Within ωB97M-V//ωB97X-D3(BJ), the gas-phase dissociative electron attachment e⁻ + TeH(SMe) → TeH + SMe⁻ (remark: not checked against measurements) is found to have a thermochemical threshold energy at 0 K of 0.21 eV.
the gas-phase dissociative electron attachment e⁻ + nHexNH2 → CH3CH2CH2CH2CH2CH2NH⁻ + H (parent molecule: hexylamine) was studied in B2GP-PLYP-D3(BJ)//ωB97X-D3(BJ) (remark: not checked against measurements), where its thermochemical threshold energy at 0 K equals 3.50 eV.
Within CCSD(T)//ωB97X-D3(BJ), the gas-phase dissociative electron attachment e⁻ + SiH2(NMe2) → SiH(NMe2)⁻ + H (remark: not checked against measurements) is found to have a thermochemical threshold energy at 0 K of 2.04 eV.
Within B2GP-PLYP-D3(BJ)//ωB97X-D3(BJ), the gas-phase dissociative electron attachment e⁻ + Mo(NtBu)2(NMe2)2 → Mo(NtBu)2(NMe2)⁻ + NMe2 (remark: not checked against measurements) is found to have a thermochemical threshold energy at 0 K of 2.41 eV.
the gas-phase dissociative electron attachment e⁻ + Hf(SMe)4 → Hf(SMe)3⁻ + SMe was studied in r2SCAN-D4//ωB97X-D3(BJ) (remark: not checked against measurements; a ground state's spin is unsure), where its thermochemical threshold energy at 0 K equals 3.24 eV.
Within ωB97M-V//ωB97X-D3(BJ), dissociative ionization of gas-phase H₂CS by electron impact to give HCS⁺ + H + 2e⁻ (remark: not checked against measurements) is found to have a thermochemical threshold energy at 0 K of 11.49 eV.
dissociative ionization of gas-phase SiCl₃Br by electron impact to give SiCl₂Br⁺ + Cl + 2e⁻ was studied in B2GP-PLYP-D3(BJ)//ωB97X-D3(BJ) (remark: not checked against measurements), where its thermochemical threshold energy at 0 K equals 12.27 eV.
dissociative ionization of gas-phase Hf(O)H₂ by electron impact to give HfH₂⁺ + O + 2e⁻ was studied in ωB97M-V//ωB97X-D3(BJ) (remark: not checked against measurements), where its thermochemical threshold energy at 0 K equals 14.86 eV.
the gas-phase dissociative electron attachment e⁻ + TiCp(OMe)3 → TiCp(OMe)2⁻ + OCH3 was studied in ωB97M-V//ωB97X-D3(BJ) (remark: not checked against measurements; a ground state's spin is unsure), where its thermochemical threshold energy at 0 K equals 3.39 eV.
the InClI + Cl⁻ channel of DEA to gaseous InCl₂I was studied in ωB97M-V//ωB97X-D3(BJ) (remark: not checked against measurements), where its thermochemical threshold energy at 0 K equals 0.07 eV.
the gas-phase dissociative ionization e⁻ + Ga(OMe) → Ga + OCH3⁺ (rearranged) + 2 e⁻ was studied in r2SCAN-D4//ωB97X-D3(BJ) (remark: not checked against measurements), where its thermochemical threshold energy at 0 K equals 11.39 eV.
Within ωB97M-V//ωB97X-D3(BJ), the process e⁻ + Rh(O₂CH)₂ → Rh(O₂CH)⁻ + O₂CH (DEA, gas phase) (remark: not checked against measurements; a ground state's spin is unsure) is found to have a thermochemical threshold energy at 0 K of 3.04 eV.